First-principles data

rSCAN gives Sr2PdSn3 (Fmmm) a density of states within about 0.4 eV of the Fermi energy of 0.419 states/eV per atom. SOGGA predicts that a neutral C-on-N antisite in VTi3C3N (R3m) (32-atom supercell) has a density of states within about 0.4 eV of the Fermi energy of 0.311 states/eV per atom. DFT-r2SCAN predicts that O-site N (next to 1 Ti and 2 W) in HfWTi2O8 (P-4m2) (dopant: N, 3.12%) has a density of states within about 0.4 eV of the Fermi energy of 0.237 states/eV per atom. DFT-HSE06 gives Pt-site Au (next to 4 Al, 4 Ni and 4 Pt) in Pt4Ni3Al2 (C2/m) (substituted fraction x = 1/16) a density of states within about 0.4 eV of the Fermi energy of 0.549 states/eV per atom. BEEF-vdW predicts that a neutral Cu-on-In antisite in Cu2InO4 (I41/a) (28-atom cell) has a density of states within about 0.4 eV of the Fermi energy of 0.425 states/eV per atom, a spin polarization near the Fermi level of 9.89 %, a total magnetic moment per cell of 1.024 Bohr magnetons and a maximum local spin moment of 0.247 Bohr magnetons. r2SCAN+SOC predicts that Ta-site W in HfZrTaSi6 (P2) (substituted fraction x = 1/4) has a density of states within about 0.4 eV of the Fermi energy of 0.246 states/eV per atom. DFT-HSE06 predicts that Pt3Pd5 (R-3m) has a density of states within about 0.4 eV of the Fermi energy of 1.214 states/eV per atom. r2SCAN+rVV10 predicts that As-site Te in BaMn2PAs (I4mm) (substituted fraction x = 1/5) (remark: doubtful: the cells may be in different spin or electronic states, so their differences needn't come from the stated change) has a density of states within about 0.4 eV of the Fermi energy of 0.593 states/eV per atom. rMS-RPBEl predicts that CoMn (Pm-3m) has a density of states within about 0.4 eV of the Fermi energy of 0.713 states/eV per atom, a spin polarization near the Fermi level of 77.46 % and a maximum local spin moment of 2.992 Bohr magnetons. HSEsol gives a neutral W vacancy (site 3 of 3) in W3MoO8 (Cm) (36-atom cell) a density of states within about 0.4 eV of the Fermi energy of 0.073 states/eV per atom. DFT-PBEsol gives Ga substituting for Zn (site 2 of 3) in Sr2Zn4In3Ge (C222) (1 in 12) a density of states within about 0.4 eV of the Fermi energy of 0.336 states/eV per atom. DFT-PBEsol predicts that Si-site Bi in Hf3Si2 (P4/mbm) (substituted fraction x = 1/12) has a density of states within about 0.4 eV of the Fermi energy of 0.634 states/eV per atom. DFT-PBEsol predicts that Si substituting for Ge (next to 1 Ge and 4 Rh) in Y2IrRh3Ge4 (C222) (1 in 12) has a density of states within about 0.4 eV of the Fermi energy of 0.454 states/eV per atom. DFT-r2SCAN gives a neutral Rh vacancy in CaRh3Sn2 (P6mm) (36-atom supercell) a density of states within about 0.4 eV of the Fermi energy of 0.469 states/eV per atom. HISS gives O-site P in Sc3InO (R-3m) (substituted fraction x = 1/7) a density of states within about 0.4 eV of the Fermi energy of 0.587 states/eV per atom. DFT-r2SCAN gives ordered Hf0.5Zr0.5WAg (Imma) a density of states within about 0.4 eV of the Fermi energy of 0.470 states/eV per atom and an E_mix (ref. HfWAg and ZrWAg, both P4/nmm) of 3.486 meV atom⁻¹. HSE06+D3(BJ) predicts that Nb-site As (site 1 of 2) in NbSe2 (P6_3/mmc) (substituted fraction x = 1/12) has a density of states within about 0.4 eV of the Fermi energy of 0.514 states/eV per atom. DFT-PBEsol predicts that Sc6Si2Te3Se (P-1) has a density of states within about 0.4 eV of the Fermi energy of 0.367 states/eV per atom. r2SCAN-L gives Al-site Hg in purple plague (AuAl2) (substituted fraction x = 1/16) a density of states within about 0.4 eV of the Fermi energy of 0.301 states/eV per atom. DFT-PBEsol predicts that a neutral Mg vacancy (site 1 of 3) in Mg3ZrIr4 (P4/mmm) (32-atom supercell) has a density of states within about 0.4 eV of the Fermi energy of 0.524 states/eV per atom. DFT-PBEsol predicts that Ti-site Ta in TiPdSi (P-62m) (substituted fraction x = 1/9) has a density of states within about 0.4 eV of the Fermi energy of 0.585 states/eV per atom. DFT-PBEsol gives a neutral Nb vacancy (site 1 of 3) in Nb7Ru (I4/mmm) (32-atom supercell) a density of states within about 0.4 eV of the Fermi energy of 0.914 states/eV per atom. WC gives Ni8Au (I4/mmm) a density of states within about 0.4 eV of the Fermi energy of 1.521 states/eV per atom, a spin polarization near the Fermi level of -64.27 % and a maximum local spin moment of 0.636 Bohr magnetons. DFT-PBEsol gives ZrTi2TaGe2 (P4mm) a density of states within about 0.4 eV of the Fermi energy of 0.684 states/eV per atom. DFT-HSE06 predicts that Ir-site Ag (site 1 of 2) in Zr2MnIr2CuAl2 (P-4m2) (substituted fraction x = 1/8) (remark: doubtful: the average over energy may be far from the value at the Fermi level itself, and can even change the other way) has a density of states within about 0.4 eV of the Fermi energy of 0.262 states/eV per atom. DFT-PBEsol predicts that a neutral Ga vacancy in MgLaNi2Ga2 (P-3m1) (24-atom cell) has a density of states within about 0.4 eV of the Fermi energy of 0.660 states/eV per atom. HSE06+D3(BJ) predicts that Pt-site Bi in 1T-PtSe2 (P-3m1) (substituted fraction x = 1/9) has a density of states within about 0.4 eV of the Fermi energy of 0.103 states/eV per atom. DFT-HSE06 gives Mg3In2Sn3 (P-1) (remark: doubtful: the cell's symmetry or starting geometry may have kept it from a lower structure) a density of states within about 0.4 eV of the Fermi energy of 0.361 states/eV per atom. DFT-PBEsol predicts that In-site Mg (4-fold site) in In2CuAu3Sn3 (P3m1) (substituted fraction x = 1/8) has a density of states within about 0.4 eV of the Fermi energy of 0.351 states/eV per atom. DFT-PBEsol predicts that Pb2SnHgTe4 (P2/m) has a density of states within about 0.4 eV of the Fermi energy of 0.310 states/eV per atom. vdW-DF-C09 predicts that Ir-site Co in LaCuIrGe2 (I-4m2) (substituted fraction x = 1/5) has a density of states within about 0.4 eV of the Fermi energy of 0.661 states/eV per atom, a spin polarization near the Fermi level of -7.83 %, a total magnetic moment per cell of 1.393 Bohr magnetons and a maximum local spin moment of 1.015 Bohr magnetons. HISS gives NbMn4P2 (P4_2/mnm) a density of states within about 0.4 eV of the Fermi energy of 0.477 states/eV per atom.